We ran r2SCAN (VASP, on a learned potential's structure, cutoff ev: 700) on P migration along Si³⁺–O–Si⁴⁺ in model C of the Si(110)/SiO₂ interface (across site 5, Si–O–Si bond angle 132°) and found that its formation energy referenced to the atom in crystalline Si is 2.49 eV.
We ran r2SCAN (VASP, relaxed, cutoff ev: 600, mesh: 3) on the interfacial S hop in Si(110)/SiO₂ (model C, path Si¹⁺-O-Si⁴⁺, across #10, Si-O-Si = 135°) and found that its formation energy referenced to the atom in crystalline Si is 1.11 eV.
When the Si diffusion step via Si(2+)–Si(3+)–O in Si(110)–SiO₂ interface model B (entry 9, with Si–Si distance 2.30 Å and Si–O–Si angle 127°) is calculated with r2SCAN (VASP, on a learned potential's structure, mesh: 2), the formation energy referenced to the atom in crystalline Si is 4.81 eV.
We ran HSE06 on B migration along the Si⁰-Si²⁺-O path at the Si(001)/SiO₂ interface under -1.2% strain (model B, entry 29, Si-Si bond length 2.36 Å, Si-O-Si bond angle 143°) and found that its formation energy referenced to the atom in crystalline Si is 2.05 eV.
We ran HSE06 on germanium diffusion via O–Si⁴⁺–O around site 8 of the rough SiO₂/Si(001) interface (∠Si–O–Si = 128° and 133°) and found that its formation energy referenced to the atom in crystalline Si is 2.69 eV.
When oxygen diffusion along the O–Si⁴⁺–O pathway around site 60 in a-SiO₂ model C (∠Si–O–Si = 131°, 129°) is calculated with HSE06, the formation energy referenced to the atom in crystalline Si is 4.34 eV, the final-state energy relative to the initial state of the hop is 0.160 eV and the migration energy barrier is 2.65 eV.
We ran HSE06 (CP2K, on relaxed structures) on As hopping along Si⁴⁺-O-Si⁴⁺ in amorphous SiO2, model A (across 12: Si-O-Si 129°) and found that its formation energy referenced to the atom in crystalline Si is 2.50 eV.